* Mo$_3$Au$_2$ (#139): r²SCAN density of states within about 0.2 eV of the Fermi level 0.644 states/eV per atom
* Hf$_2$InN (#160): r²SCAN density of states within about 0.2 eV of the Fermi level 0.356 states/eV per atom, mean Fermi velocity 5.053 10⁵ m/s, Drude plasma energy (mean over directions) 4.060 eV, Drude plasma energy (in the basal plane) 4.431 eV, Drude plasma energy (along c) 3.193 eV, resistivity times mean free path, ρλ (mean over directions) 17.14 10⁻¹⁶ Ω m²
* WMo$_2$ (#123), fixed TaMo$_2$ cell: rMS-RPBEl density of states within about 0.2 eV of the Fermi level 0.521 states/eV per atom
* V6PtAl (Pm-3): HSE density of states within about 0.2 eV of the Fermi level 0.650 states/eV per atom, shear modulus (Hill average) 104.1 GPa, Young's modulus (Hill average) 269.6 GPa, elastic constant C11 431.5 GPa, elastic constant C12 112.1 GPa, elastic constant C44 77.67 GPa
* MnCuGa (P63/mmc), +2.4% biaxial strain in the (11-20) plane, other dimensions held: HSEsol density of states within about 0.2 eV of the Fermi level 0.312 states/eV per atom, spin polarisation near the Fermi level -28.66 %, largest spin moment on one atom 4.239 μB
* MgZrIrRh (#216): GGA-PBEsol density of states within about 0.2 eV of the Fermi level 0.247 states/eV per atom, mean Fermi velocity 4.244 10⁵ m/s, shear modulus (Hill average) 68.79 GPa, Young's modulus (Hill average) 183.0 GPa, elastic constant C11 239.6 GPa, elastic constant C12 149.3 GPa
* HfNi$_2$Si$_2$ (#139): r²SCAN density of states within about 0.2 eV of the Fermi level 0.494 states/eV per atom
* MoWAl$_4$ (#65): r²SCAN density of states within about 0.2 eV of the Fermi level 0.802 states/eV per atom
* Lu$_2$GaTe (#166): DFT-LDA density of states within about 0.2 eV of the Fermi level 0.373 states/eV per atom, mean Fermi velocity 5.743 10⁵ m/s
* WMoRu$_4$Ag$_2$ (#38): GGA-PBEsol density of states within about 0.2 eV of the Fermi level 1.038 states/eV per atom, shear modulus (Hill average) 82.43 GPa, Young's modulus (Hill average) 222.3 GPa, Poisson's ratio (Hill average) 0.348, longitudinal speed of sound in a polycrystal 5.242 km/s, transverse speed of sound in a polycrystal 2.530 km/s
* NbIrCo (#194), uniaxially strained by +3.6% along [11-20]: MS-PBEl density of states within about 0.2 eV of the Fermi level 0.753 states/eV per atom, energy relative to the unstrained cell 19.04 meV/atom, uniaxial stress, positive in tension 12.26 GPa
* Ti$_2$Nb (#139): LAK density of states within about 0.2 eV of the Fermi level 1.867 states/eV per atom, mean Fermi velocity 2.649 10⁵ m/s
* B$_5$N$_3$Sb$_2$ (#44): PBEsol+SOC density of states within about 0.2 eV of the Fermi level 0.151 states/eV per atom
* HfMnRu$_2$ (#123), fixed NbMnRu$_2$ cell: AM05 density of states within about 0.2 eV of the Fermi level 0.529 states/eV per atom, mean Fermi velocity 4.307 10⁵ m/s, spin polarisation near the Fermi level 52.28 %, largest spin moment on one atom 3.102 μB
* TiSTe (#164), ε$_{biax}$ = -1.5% in the (0001) plane: TM density of states within about 0.2 eV of the Fermi level 0.452 states/eV per atom
* HfZrCo$_2$Zn (#44), uniaxially strained by +1.5% along [010]: revTPSS density of states within about 0.2 eV of the Fermi level 0.903 states/eV per atom
* ThCr2Si2-type SmIr$_2$Si$_2$: LDA (VWN) density of states within about 0.2 eV of the Fermi level 2.723 states/eV per atom, spin polarisation near the Fermi level 87.51 %, largest spin moment on one atom 5.484 μB
* L12 trinickel silicide: OFR2 density of states within about 0.2 eV of the Fermi level 0.559 states/eV per atom, mean Fermi velocity 1.525 10⁵ m/s
* LaCuMnGe$_2$ (#119): HSE density of states within about 0.2 eV of the Fermi level 0.290 states/eV per atom, spin polarisation near the Fermi level -45.08 %, largest spin moment on one atom 4.202 μB
* Hf$_3$Pt$_2$Au (#123): HSE density of states within about 0.2 eV of the Fermi level 0.625 states/eV per atom
* epsilon-Ag3Sn (Pmmn), +1.5% uniaxial strain along [010]: TM density of states within about 0.2 eV of the Fermi level 0.247 states/eV per atom
* A15 trivanadium silicide (#223), uniaxially strained by -2% along [110]: r²SCAN density of states within about 0.2 eV of the Fermi level 1.325 states/eV per atom, energy relative to the unstrained cell 0.731 meV/atom, uniaxial stress, positive in tension -2.568 GPa
* MoCu$_4$Al (#65): r²SCAN density of states within about 0.2 eV of the Fermi level 0.481 states/eV per atom, Drude plasma energy (mean over directions) 4.206 eV, resistivity times mean free path, ρλ (mean over directions) 12.54 10⁻¹⁶ Ω m²
* Mg$_5$Ti$_3$ (#139): rev-vdW-DF2 density of states within about 0.2 eV of the Fermi level 1.323 states/eV per atom